Simulation summary

- Cu4Te3Se [Pmn21]: DFT (r2SCAN) bulk modulus 63 GPa